Calculated properties

Si dangling bond (backed by two N and one O) with added S near the interface of SiO2 on Si3N4, a-Si3N4 side of interface 2, d = 0.7 Å | TASK (remark: one site in one model; shallow levels aren't counted; a lower structure may be missing) | stable defect charge at E_F − E_V = 0, with E_V that of a-Si3N4: 0.00 e | q(E_F = E_CBM), a-Si3N4: -1 e